Computed values

a free-standing (101) film of 8 cation layers cut from polar orthorhombic (Pca21) ZrO2, polar axis c, 1×2 cell, with 1 × (F⁻ added on the positive face and O replaced by F on the negative face) per 74 Å² cell by r2SCAN+rVV10 (remark: not checked against measurements; includes the effect of the field from its faces' net charge; the bare film is only metastable) → energy of reaction of HF with the clean slab to give surface charges and H2O, per charge pair (negative if downhill) -4.918 eV
freestanding HfO2 membrane with (100) faces and 6 cation layers, derived from the polar oIII polymorph (Pca2_1), polar axis ∥ c, 2 O_ads (peroxide)/25 Å² on each face by r2SCAN on r2SCAN+rVV10 geometries (remark: not checked against measurements; the bare film is only metastable) → E_ads per O bound as peroxide (vs. bare film + O2, negative if favorable) 0.419 eV
freestanding Hf0.5Zr0.5O2 membrane with (011) faces and 4 cation layers, derived from the polar oIII polymorph (Pca2_1), polar axis c, Hf and Zr in alternate planes, 1×2 cell, with 1 × (O²⁻ added on the positive face and O²⁻ taken off on the negative face) per 75 Å² cell, faces named by its polarization as cut by r2SCAN+rVV10 (remark: not checked against measurements; the film left that phase as it relaxed, and what it became depends on the search; the bare film is only metastable) → energy change ΔE on adding charges to the faces of the bare film, per pair (negative if exothermic) -2.711 eV